[DFT (r2SCAN)] (0 2 1) BOF surface (space group Pnma): surface energy σ = 0.08 J/m²